Calculated properties

CrPt₁₂Zn₃ in P4/mmm by HLE17 → net moment 0.25 μB/atom
paramelaconite (Cu₄O₃), -1.6% biaxial strain in the (110) plane by GGA-PBEsol → net moment 0.13 μB/atom
FeCuSi in P63/mmc by PBEsol+SOC (remark: not the ground state) → net moment 0.40 μB/atom
cubic BaVO₃, +3% uniaxial strain along [111], other dimensions held by LAK (remark: doubtful) → net moment 0.20 μB/atom
Ba₂MnP₂O₈ in C2/m, -1.6% biaxial strain in the (001) plane by GGA-PBEsol → net moment 0.38 μB/atom
VMn₂Ge in P4/mmm, +1.2% biaxial strain in the (100) plane by AM05 → net moment 0.23 μB/atom
C₁₂H₁₁Cl₃CoN₆ in P1̄, at 2 GPa by r²SCAN+D3(BJ) → net moment 0.09 μB/atom
Co₂Ir₃Al₄ in Pmmm, spins up-up-down by AM05 → net moment 0.13 μB/atom
PuIn₃ in Pm3̄m by r²SCAN → net moment 0.00 μB/atom
C₁₄H₈Fe₂N₆O₄S₄ in P1̄, at 4 GPa by LDA+U → net moment 0.05 μB/atom
cubic Mn₃Ga in Fm3̄m, +1% biaxial strain in the (111) plane by r²SCAN-L → net moment 0.00 μB/atom; vs measured: Mn3Ga (cubic D0_3, Fm-3m): saturation moment per atom 0.133 μB (film, 300 K, on V-buffered MgO, possible atomic disorder)
Co3IrNi2 in P2/m by TM → net moment 1.12 μB/atom
FeCoGa in P3m1 by LDA → net moment 0.78 μB/atom
Cs₂Li₂RhO₄ in Immm, +2% biaxial strain in the (001) plane by r²SCAN → net moment 0.11 μB/atom
Mo₂Ir₃Co₃ in Pm, +1.5% uniaxial strain along [100] by BEEF-vdW → net moment 0.26 μB/atom
Mn3Co4Pt in P-4m2, +4.5% shear strain between [100] and [001] by MN15-L (remark: doubtful) → net moment 0.34 μB/atom